Q: What does HSE06 ΔSCF on r2SCAN geometries give for a metal with a share of the trapped electrons at interstitial H (charge -1; with two electrons trapped on metals) in amorphous ternary oxide containing gallium and zinc in a mole ratio of 1 to 2 (remark: not checked against measurements; a learned potential made the glass; some sites may ionize in a larger cell; some sites aren't minima in HSE06; most sites include a lasting rearrangement of the glass; most sites are probably less stable than at charge +1)?
A: The 1σ scatter in ΔEB(Ga 2p) over 18 sites where the atom is Ga is 0.38 eV.